Calculated properties

## Ag2GeSeS2 in Imm2, (100) surface
r2SCAN+rVV10 results
ionization energy: 5.8 eV

## orthorhombic LaSbS<sub>3</sub> in #33, (010) facet
r2SCAN results
ionization energy: 5.9 eV

## SrAg2SiS4 in I-42m, (100) surface
r2SCAN results
ionization energy: 5.3 eV

## rhombohedral Cs<sub>3</sub>AgSe<sub>2</sub> in #167, (11-20) facet
r2SCAN+rVV10 results
ionization energy: 2.9 eV

## monoclinic Ca<sub>3</sub>Ni<sub>4</sub>V(SO<sub>4</sub>)<sub>8</sub> in #12, (42-3) facet
r2SCAN+U results
ionization energy: 5.8 eV

## cubic perovskite cesium magnesium fluoride, (211) facet
r2SCAN results
ionization energy: 7.6 eV

## trigonal indium(III) selenide in #164, (0001) facet
r2SCAN+rVV10 results
ionization energy: 6.5 eV

## monoclinic Na<sub>3</sub>BiO<sub>4</sub> in #13, (10-1) facet
r2SCAN results
ionization energy: 5.5 eV

## monoclinic Mo<sub>3</sub>I<sub>8</sub> in #14, (100) facet
r2SCAN+rVV10 results
ionization energy: 6.4 eV

## rhombohedral Na<sub>9</sub>ScMo<sub>6</sub>O<sub>24</sub> in #148, (11-20) facet
r2SCAN results
ionization energy: 7.0 eV

## monoclinic BiInS<sub>2</sub> in #11, (11-1) facet
r2SCAN results
ionization energy: 5.1 eV

## monoclinic (N<sub>3</sub>S<sub>4</sub>)(NO<sub>3</sub>) in #14, (10-2) facet
r2SCAN+rVV10 results
ionization energy: 5.9 eV

## orthorhombic KAg<sub>2</sub>TaSe<sub>4</sub> in #40, (010) facet
r2SCAN+rVV10 results
ionization energy: 5.2 eV

## CuAu-I ordered InGaAs<sub>2</sub> in #115, (112) facet
r2SCAN+rVV10 results
ionization energy: 5.1 eV

## orthorhombic Zr<sub>2</sub>SnO<sub>5</sub> in #59, (010) facet
r2SCAN results
ionization energy: 5.2 eV

## tetragonal Ag<sub>2</sub>BeSiTe<sub>4</sub> in #121, (001) facet
r2SCAN results
ionization energy: 4.4 eV

## orthorhombic tungsten(II) chloride in #64, (100) facet
r2SCAN results
ionization energy: 6.9 eV

## monoclinic Ca<sub>2</sub>GaSbO<sub>6</sub> in #14, (11-3) facet
r2SCAN results
ionization energy: 6.4 eV

## tetragonal PbMg<sub>3</sub>Ga<sub>8</sub>Sn<sub>4</sub>N<sub>16</sub> in #119, (100) facet
r2SCAN results
ionization energy: 5.2 eV

## tetragonal Ni<sub>2</sub>O(PO<sub>4</sub>) in #141, (001) facet
r2SCAN results
ionization energy: 6.3 eV

## K3BiO3 in I-43m, (100) surface
r2SCAN results
ionization energy: 3.7 eV

## rhombohedral Sr<sub>3</sub>PbNiO<sub>6</sub> in #167, (11-20) facet
r2SCAN results
ionization energy: 2.9 eV

## monoclinic Mg<sub>4</sub>FeO<sub>5</sub> in #12, (113) facet
r2SCAN+U+rVV10 results
ionization energy: 3.7 eV

## rhombohedral HgGaSbTe in #160, (11-20) facet
r2SCAN results
ionization energy: 4.9 eV